DFT results

| crystal | symmetry | system | theory | remark | result |
|---|---|---|---|---|---|
| Na2ZnAlF7 weberite | - | positive charge carriers (holes) | r²SCAN with spin–orbit coupling | - | S (900 K, doping 1e+18 cm⁻³) 772 uV/K; S (900 K, doping 1e+19 cm⁻³) 574 uV/K; S (900 K, doping 1e+20 cm⁻³) 375 uV/K; S (900 K, doping 1e+21 cm⁻³) 175 uV/K |
| LaAuO | P4/nmm | holes | r²SCAN with spin–orbit coupling | The undoped crystal's own electrons and holes change the coefficient by 10 μV/K or more up to 10¹⁹ per cm³ at 600 K and up to 10²⁰ at 900 K, and the second set's often at heavier doping and lower temperature too. Those values, of which some even have their sign reversed, hang on the gap, and on giving electrons and holes the same relaxation time. r2SCAN usually makes a gap too narrow. HSE06 gives these bands a gap of 0.34 eV | S (900 K, doping 1e+18 cm⁻³) -143 uV/K; S (900 K, doping 1e+19 cm⁻³) -22 uV/K; S (900 K, doping 1e+20 cm⁻³) 284 uV/K; S (900 K, doping 1e+21 cm⁻³) 167 uV/K |
| BaSnSi2O6 | Cmcm | electrons | r²SCAN with spin–orbit coupling | - | S (900 K, doping 1e+18 cm⁻³) -682 uV/K; S (900 K, doping 1e+19 cm⁻³) -484 uV/K; S (900 K, doping 1e+20 cm⁻³) -289 uV/K; S (900 K, doping 1e+21 cm⁻³) -120 uV/K |
| orthorhombic Ca3AsN | Pnma | n-type carriers | HSE06 with spin–orbit coupling | - | S (900 K, doping 1e+18 cm⁻³) -599 uV/K; S (900 K, doping 1e+19 cm⁻³) -402 uV/K; S (900 K, doping 1e+20 cm⁻³) -213 uV/K; S (900 K, doping 1e+21 cm⁻³) -73 uV/K |
| monoclinic PaCl5 | C2/c | n-type carriers | r²SCAN with spin–orbit coupling | The electrons are so heavy that they may hop rather than move in bands, which the calculation assumes | S (900 K, doping 1e+18 cm⁻³) -814 uV/K; S (900 K, doping 1e+19 cm⁻³) -615 uV/K; S (900 K, doping 1e+20 cm⁻³) -416 uV/K; S (900 K, doping 1e+21 cm⁻³) -214 uV/K |
| monoclinic Ca2(BO3)Cl | P2_1/c | n-type carriers | HSE06 with spin–orbit coupling | - | S (900 K, doping 1e+18 cm⁻³) -547 uV/K; S (900 K, doping 1e+19 cm⁻³) -350 uV/K; S (900 K, doping 1e+20 cm⁻³) -169 uV/K |
| SrC2O4·H2O | P-1 | electrons | r²SCAN with spin–orbit coupling | - | S (900 K, doping 1e+18 cm⁻³) -773 uV/K; S (900 K, doping 1e+19 cm⁻³) -574 uV/K; S (900 K, doping 1e+20 cm⁻³) -376 uV/K; S (900 K, doping 1e+21 cm⁻³) -174 uV/K |
| monoclinic Ba(SCN)2 | C2/c | n-type carriers | r²SCAN with spin–orbit coupling | - | S (900 K, doping 1e+18 cm⁻³) -793 uV/K; S (900 K, doping 1e+19 cm⁻³) -595 uV/K; S (900 K, doping 1e+20 cm⁻³) -396 uV/K; S (900 K, doping 1e+21 cm⁻³) -197 uV/K |
| cubic ordered Mg0.25Zn0.75S | P-43m | n-type carriers | r²SCAN with spin–orbit coupling | - | S (900 K, doping 1e+18 cm⁻³) -444 uV/K; S (900 K, doping 1e+19 cm⁻³) -251 uV/K; S (900 K, doping 1e+20 cm⁻³) -95 uV/K |
| triclinic AgCN4H4 | P-1 | n-type carriers | HSE06 with spin–orbit coupling | - | S (900 K, doping 1e+18 cm⁻³) -756 uV/K; S (900 K, doping 1e+19 cm⁻³) -557 uV/K; S (900 K, doping 1e+20 cm⁻³) -360 uV/K; S (900 K, doping 1e+21 cm⁻³) -169 uV/K |
| tetragonal CuAlGeSe4 | I-4 | positive charge carriers (holes) | r²SCAN with spin–orbit coupling | The undoped crystal's own electrons and holes change the coefficient by 10 μV/K or more up to 10¹⁸ per cm³ at 900 K, and the second set's often at heavier doping and lower temperature too. Those values hang on the gap, and on giving electrons and holes the same relaxation time. r2SCAN usually makes a gap too narrow. HSE06 gives these bands a gap of 1.95 eV | S (900 K, doping 1e+18 cm⁻³) 763 uV/K; S (900 K, doping 1e+19 cm⁻³) 600 uV/K; S (900 K, doping 1e+20 cm⁻³) 403 uV/K; S (900 K, doping 1e+21 cm⁻³) 211 uV/K |
| La2MgO4 | I4/mmm | electrons | r²SCAN with spin–orbit coupling | - | S (900 K, doping 1e+18 cm⁻³) -566 uV/K; S (900 K, doping 1e+19 cm⁻³) -369 uV/K; S (900 K, doping 1e+20 cm⁻³) -182 uV/K |